Calculations on AlB4NSb4 (space group R3m, no. 160) (under an applied pressure of 5 GPa) with HSE06 hybrid DFT yield a V/N of 17 A^3/atom.

With DFT (PBEsol), we obtain for InAlO3 (space group Pm-3m) (remark: without LO-TO splitting) a top zone-centre optical mode of 813 cm-1.